Computed values

formula, case, theory, remark, result
"methylated amorphous SiO2 (a model of SiOCH), with 2.8 Si-CH3 and 1.4 OH per nm²", "bis(cyclopentadienyl)cobalt adsorbed on a full inhibitor layer of (dimethylamino)trimethylsilane (bound by SiMe3(NMe2) + H* → SiC3H9* + C2H7N; 0.7 per nm²), 1.45 nm² cell", transition-state theory on optB88-vdW//r2SCAN+rVV10, not checked against measurements; one patch of a glass that a learned potential made; the slab may have a lower form; with estimated vibrations, Arrhenius activation energy of molecular desorption (250 °C) 0.66 eV; log10 of the rate constant of molecular desorption in s⁻¹ (150 °C) 8.2; log10 of the rate constant of molecular desorption in s⁻¹ (250 °C) 9.8; log10 of the rate constant of molecular desorption in s⁻¹ (350 °C) 10.8
amorphous Si3N4 with 4.3 NH2 and 4.3 NH per nm², "reaction RuCpEt(CO)2 → Ru(C5H5)Et(CO)* + CO (RuCpEt(CO)2 = dicarbonyl(cyclopentadienyl)(ethyl)ruthenium), 1.16 nm² cell", HSE06-D3(BJ)//r2SCAN+rVV10, not checked against measurements; its edge-sharing tetrahedra may be unusually reactive; one patch of a glass that a learned potential made; the slab has a lower form, reaction energy (from the separated reactants to the adsorbed products) 0.21 eV; reaction energy (from the separated reactants to the separated products) 0.54 eV; desorption energy of the gaseous product 0.33 eV
orthorhombic Pca2₁ Hf0.5Zr0.5O2, "(001) film at +3% biaxial strain, one quasi-random Hf16Zr16O64 cell, uniform polarization reversal through the tetragonal structure", DFT-LDA, "not checked against measurements; the tetragonal structure is no minimum here, so the path may pass by others", spontaneous polarization (half the charge switched along c) 46.6 μC/cm²
H2O2-induced Ge–Si bond oxidation with F⁻ participation in aqueous medium for a cluster mimicking SiGe (GeH2(SiH3)-SiH3), "3 further explicit waters, etchant at 1 mol/L, its parts already together, multistep oxidation", ωB97M-V/SMD//B3LYP-D4, this method missed its lab check, electronic energy of the reactant complex relative to the separated reactants -21.1 kJ/mol; electronic energy of the first transition state relative to the separated reactants (Si-F forms) -5.0 kJ/mol; electronic energy of the first intermediate relative to the separated reactants (with the bond whole) -8.0 kJ/mol; electronic energy of the second transition state relative to the separated reactants (Ge-Si breaks) 9.5 kJ/mol; electronic energy of the second intermediate relative to the separated reactants (with the bond broken and nothing in its place) 5.2 kJ/mol; electronic energy of the third intermediate relative to the separated reactants (with the bond broken and nothing in its place) -4.7 kJ/mol
monoclinic (P21/c) HfO2 with Ta on 6.25% of the cation sites and N on 3.12% of the anion sites, "stress-free, one quasi-random Hf30Ta2O62N2 cell", GGA-PBEsol, not checked against measurements, shortest edge of the pseudocubic cell 5.090 Å; middle edge of the pseudocubic cell 5.164 Å; longest edge of the pseudocubic cell 5.273 Å
O-vacancy defect near the interface of an amorphous HfO2 film on amorphous InGa3Zn2O8, "5.5 Å into the amorphous HfO2 from interface 2, total charge 0, reaction: the O vacancy + H2 → 2 H on its cations", r2SCAN+rVV10 + transition-state theory with a kT/h prefactor, "one path at one site in one model; the H2 is bound to the site; may include a change elsewhere in the stack; more than one step, with one saddle converged; a lower spin state wasn't relaxed; not checked against measurements", log10 of the zero-point-corrected reverse rate per second (at 125 °C) -14.7; log10 of the zero-point-corrected reverse rate per second (at 400 °C) -3.2
reaction WH2Cp2* → WHCp2* + H* on W(110), -, r2SCAN+rVV10//rev-vdW-DF2, this method puts whole depositions too far uphill, reaction energy (each species adsorbed separately) -0.29 eV
reaction of SiF3–OSi(OH)3 (model compound for SiO2) with H3PO4 and the H3O⁺ ion that cleaves the Si–O linkage in water, "3 further explicit waters, etchant at 1 mol/L, its parts already together, associative path", r2SCAN-D4/SMD//B3LYP-D4, "this method missed its lab check; in ωB97M-V/SMD it lies below a neighboring minimum, so is no barrier from that side", "Gibbs energy of the first transition state relative to the separated reactants (Si-O forms and H transfer, 25 °C) 17.0 kJ/mol; Gibbs energy of the second transition state relative to the separated reactants (Si-O forms, 25 °C) 33.6 kJ/mol"